Computed values

crystal  case  functional  Bader charge on Mg [e]  Σq_Bader over the ligands [e]  displacement of the Mg atom away from the surface [Å]  d$_{min}$(Mg–surface) [Å]  number of surface bonds retained by the Mg atom
MgF$_2$(110) facet  top Mg atom (originally bonded to 5 F) carrying 2 OH (the surface has 2 F fewer), in-plane supercell area: 1.58 nm2  r²SCAN+rVV10  1.78  -1.71  0.06  1.94  3